Calculated properties

Ge6SSeTe4 (P1) by r2SCAN -> length of lattice vector a 4.086 Å, b-axis length 7.021 Å, lattice constant c 11.72 Å
La2FeCoO6 (R-3) by PBEsol (remark: without LO-TO splitting) -> highest-frequency Γ mode without LO–TO splitting 602 cm^-1
VMoGe4 (Cmmm) by MS2 -> mean density of states in a window of roughly ±0.4 eV centred on E_F 0.385 states/eV per atom
TiPtGa (P63/mmc), (11-20) surface, 6.5 Å film by PBEsol -> E_vac − E_F 4.85 eV
SrZnBiSb (C2/m) by B1WC (remark: doubtful) -> calculated max. energy gap near E_F 0.301 eV, calculated electronic gap between occupied and empty levels 0.301 eV
CrTi2ZrN4 (P4/mmm), neutral point defect V_Zr, supercell of 32 atoms by PBEsol+DMFT -> largest paramagnetic-state d-shell local moment at long times 2.991 μB, maximum instantaneous local moment of a d shell 3.280 μB
RuZnCd5 (Immm) by PET-OMat-S (machine-learned potential) -> G_H 32.49 GPa, Young's modulus E in the Hill approximation 85.55 GPa, maximum zone-centre vibrational frequency of the computational cell 196.6 cm^-1, Poisson's ratio ν_H in the Hill approximation 0.317, aggregate compressional wave velocity V_P 3.776 km/s, polycrystalline shear wave velocity 1.956 km/s
NbPt(100) (Pmma), 4.6 Å thick by GAM -> mean density of states in a window of roughly ±0.2 eV centred on E_F 1.469 states/eV per atom
Sr7Ca3 (C2/m), point defect Sc_Sr (site 3 of 4), doped with 7.14% scandium by vdW-DF-C09 -> mean density of states in a window of roughly ±0.4 eV centred on E_F 1.494 states/eV per atom
Zr4AgZn (P4/mmm), neutral point defect Zn_Zr (13-fold site), supercell of 24 atoms by PBEsol -> mean density of states in a window of roughly ±0.4 eV centred on E_F 0.754 states/eV per atom
Sc8C3NS3 (R-3m), neutral S interstitial, 30-atom cell by HSE06 -> mean density of states in a window of roughly ±0.4 eV centred on E_F 0.164 states/eV per atom
Ba6IrO2 (C2/m) by r2SCAN -> length of lattice vector a 15.07 Å, b-axis length 4.428 Å, lattice constant c 12.28 Å
Mn3Cu4Ge2, (10-10) film, thickness t ≈ 12 Å (ordered-cell indices), Pd substitution at the outermost Cu sites by PBEsol -> magnetic moment 1.07 μB/atom
Ta4Al2CN (P-3m1), point defect O_N, 1 in every 4 substituted by PBEsol -> mean density of states in a window of roughly ±0.4 eV centred on E_F 0.352 states/eV per atom
Sc5MnCu4 (P4/mmm), (101) surface, 12.5 Å film by HSE06 (remark: doubtful: it includes the strain energy of another functional's geometry) -> γ_surf 1.57 J m-2
Cs2PoI6(111) (Fm-3m), 6.8 Å thick by HSE06 -> mean nearest-neighbour distance 3.214 Å, separation of the film's two opposite outermost atomic planes 3.468 Å, minimum distance between any two atoms 2.996 Å